Computed values

crystal  symmetry  method  remark  formation enthalpy [eV atom⁻¹]
CdHg3S3Te  R3m  DFT-PBEsol  -  -0.2
SrMn3O4  Cmmm  WC  doubtful: it includes the strain energy of another functional's geometry  -1.8
SrMgNiPdSi2  P2/m  PET-OMat-S (machine-learned potential)  -  -0.6
ordered ZnSn0.5Si0.5As2  Ama2  MS-PBEl  doubtful: it includes the strain energy of another functional's geometry  -0.1